DFT results

PET-OMat-S (machine-learned potential) gives Hf₂InW (space group P4/mmm, No. 123) a shear modulus (VRH average) of 55.79 GPa, a Hill-averaged Young's modulus of 145.0 GPa, an elastic stiffness coefficient c11 of 195.8 GPa, an elastic stiffness coefficient c12 of 95.12 GPa, an elastic stiffness coefficient c13 of 100.5 GPa and an elastic stiffness coefficient c33 of 128.8 GPa. hybrid DFT (HSE06) predicts that Mn2CoSi (space group F-43m) (on the lattice of Mn2RuSi) has an average DOS within approximately ±0.2 eV of the Fermi level of 0.172 states/eV per atom, a spin polarisation in the vicinity of the Fermi level of 56.34 % and a largest local spin magnetic moment μ_spin of 3.991 μ_B. PET-OMat-S (machine-learned potential) predicts that SnGeSi4 (space group I-4m2) (-2.25% biaxial strain in the (001) plane) has an atomic volume of 22.5 Å^3/atom. hybrid DFT (HSE06) predicts that AgAl₄ (space group I4/mmm, No. 139) has an enthalpy of formation of 0.00 eV atom⁻¹. PET-OMat-S (machine-learned potential) predicts that Cu4SnPbSe6 (space group Cm) has a shear modulus (VRH average) of 16.30 GPa, a Hill-averaged Young's modulus of 44.36 GPa, a Poisson's ratio (Voigt–Reuss–Hill average) of 0.360, an isotropic aggregate V_P of 3.540 km s⁻¹, a transverse sound velocity v_t of the polycrystalline aggregate of 1.654 km s⁻¹ and a Debye temperature from elastic constants of 191.0 K. PET-MAD-S 1.6 (machine-learned potential) gives Hf₂InZn (space group P4/mmm, No. 123) a B_0 of 98 GPa. DFT (r2SCAN) predicts that ordered Cd₀.₁₂₅Zn₀.₈₇₅S₀.₇₅Se₀.₂₅ (space group P3m1, No. 156) has an atomic volume of 21.0 Å^3/atom. DFT (LDA) gives ordered Al₀.₅In₀.₅SiS₃ (space group Cm, No. 8) (uniaxial [100] strain of +1.2%) a theoretical E_g (direct) of 1.530 eV. rVV10 gives Ti2SnS6 (space group P-3m1) (remark: without LO-TO splitting) a highest optical phonon frequency at Γ of 362 cm-1. r²SCAN+rVV10 predicts that Mo₂V (space group C2/m, No. 12) has an average DOS within approximately ±0.2 eV of the Fermi level of 0.533 states/eV per atom. AM05 gives MnPt₁₀W (space group C2/m, No. 12) (remark: not the ground state; doubtful: it includes the strain energy of another functional's geometry) an enthalpy of formation of -0.22 eV atom⁻¹. MACE-MPA-0+D3(BJ) (machine-learned potential) gives NaAgGa2S4 (space group I-4) an atomic volume of 21.9 Å^3/atom. DFT (r2SCAN) predicts that CdSnPAs (space group R3m) (remark: without LO-TO splitting) has a highest optical phonon frequency at Γ of 328 cm-1. hybrid DFT (HSE06) predicts that SnPbGe2Te6 (space group P312) has an average DOS within approximately ±0.2 eV of the Fermi level of 0.186 states/eV per atom. DFT (PBEsol) gives Bi₄O₇ (space group P1̄, No. 2) (+1.5% (100) biaxial strain) (remark: doubtful) a mean electronic dielectric constant ε_∞ of 7.068 and a direction-averaged n(0) of 2.659. DFT (PBEsol) predicts that BaGa₂Pd₃ (space group P6/mmm, No. 191) has an atomic volume of 18.7 Å^3/atom.